Simulation summary

formula & symmetry & case & functional & remark & result \\
\hline
H loss from adsorbed CH$_{3}$OH to give CH$_{2}$OH* and H* on Ir(211) after preadsorption of 1.6 C5H5 per nm² & - & surface cell area 1.82 nm² & optB88-vdW//rev-vdW-DF2 & not checked against measurements & reaction energy (each species adsorbed separately) -0.64 eV \\
alpha-aluminum(III) oxide & - & Ga-on-Al substitution neighboring an interstitial Cu atom, charge 0, spin 1/2, about C3 symmetry, nucleus: O with 3 Al at 1.84 to 2.04 Å and 1 Ga at 1.92 Å, 1.92 Å from the atom with the most spin, mean of 3 alike & HSE06 & this charge is never the stable one & net p spin on the atom (in its PAW sphere) 0.025 electrons \\
one N2 molecule on free-standing graphene with a six-atom hole (one ring) & - & in its physisorption well & HSE06-D3(BJ) on r2SCAN+rVV10 geometries & the molecule can also react with the sheet & size of the largest atomic moment that opposes the main one (in its PAW sphere) 0.58 μB; size of the largest atomic moment (in its PAW sphere) 0.58 μB \\
gas-phase protonolysis TS for Hf(CH$_{3}$O)$_{4}$ + N$_{2}$H$_{4}$ → Hf(NH$_{2}$NH)(CH$_{3}$O)$_{3}$ + CH$_{3}$OH & - & on the singlet potential energy surface & ωB97X-D3(BJ) & - & Hf-O distance (breaking bond) 2.27 Å; Hf-O Mayer bond order (breaking bond) 0.42; H-N distance (breaking bond) 1.31 Å; H-N Mayer bond order (breaking bond) 0.43; Hf-N distance (forming bond) 2.27 Å; Hf-N Mayer bond order (forming bond) 0.80 \\
amorphous In-Ga-Zn oxide (In:Ga:Zn = 4:1:1) & - & O atom (neighbours Ga at 1.83 Å (which has 4 O), In at 2.06 Å (5 O), In at 2.11 Å (5 O); 2.66 Å from the defect) at an O vacancy (charge +2; the missing O was bonded to 2 In and 1 Ga; nearest metals In at 2.3 Å, Ga at 2.6 Å, In at 2.8 Å, Zn at 3.0 Å and In at 3.8 Å) & LAK with a full core hole on r2SCAN geometries & such values missed their lab check; a learned potential made the glass & shift of the onset of the O K-edge absorption (relative to the same atom without the defect) -0.22 eV; shift of the centroid of the O K-edge absorption (relative to the same atom without the defect) -0.20 eV \\
scandium trialuminide (Al$_{3}$Sc) & Pm$\bar{3}$m & randomly distributed Ta_Sc substitutional defects, c = 5.8/100 per lattice site, or 23% relative to Sc sites only, static ions, directional average & LDA + Kubo-Greenwood on PBEsol geometries & - & residual resistivity 24.4 μΩ cm; residual resistivity per defect concentration 4.2 μΩ cm per % of sites \\
the reaction 2 MoH2Cp2(g) + (CH3)3CNH2(g) → Mo2N(s) + 61/14 CpH(g) + 31/14 CH4(g) & - & - & rev-vdW-DF2 & this method missed its lab check, putting depositions too far uphill & electronic reaction energy -0.33 eV; reaction free energy with each gas at 1 bar (200 °C) -3.18 eV; reaction free energy with each gas at 1 bar (300 °C) -3.75 eV; reaction free energy with each gas at 1 bar (400 °C) -4.31 eV \\
rock salt AlN with Be on 25% of the cation sites and Hf on 25% of the cation sites & - & stress-free, one quasi-random Al24Be12Hf12N48 cell & r2SCAN+rVV10 & not checked against measurements & lattice constant a 4.219 Å \\
wurtzite GaN & P63mc & Ca on Ga's site next to Mn on Ga's site, net spin 4 μB at charge -1 and 5 μB at charge -2 & HISS & the pair isn't bound at some charges; this method missed its lab check & transition level above valence band (-1/-2) 2.54 eV; transition level below conduction band (-1/-2) 1.52 eV \\
Zn$_{0.67}$Mg$_{0.33}$O:Y with compensating cation vacancies, layered hexagonal with the layers fixed flat, cation-site fractions 12.5% Y and 6.25% vacant & - & zero pressure, one Zn$_{23}$Mg$_{16}$Y$_{6}$O$_{48}$ SQS & LDA & not checked against measurements & lattice constant a 3.472 Å; lattice constant c 4.371 Å \\
Si–O scission by H$_{3}$PO$_{4}$(aq) + H$_{3}$O⁺(aq) in borosilicate glass modeled as the Si(OH)$_{3}$–OB(OH)$_{2}$ cluster & - & 3 additional explicit water molecules, 1 M preassociated etchant, associative pathway & ωB97M-V/C-PCM//B3LYP-D4 & this method missed its lab check; the change with temperature is unreliable & log10 of the Eyring rate per bond in s⁻¹ (80 °C, 1 mol/L of preassociated etchant) -0.8; log10 of the Eyring rate per bond in s⁻¹ (160 °C, 1 mol/L of preassociated etchant) -0.6 \\
hydroxylated m-HfO$_{2}$($\bar{1}$11) (2.3 terminal OH and 2.3 μ-OH per nm²) & - & band of the bend of OH bonded to two Hf (mixed with the bend of CH bonded to two C and Hf; one mode per cell) at the reacting site after the step O-H* + HfCp2Cl2 → O-Hf(C5H5)2Cl* + HCl, cell area 1.3 nm² & PBEsol & not checked against measurements; the product may have lower forms & infrared intensity (per cell, field normal to the surface) 2.4 km/mol \\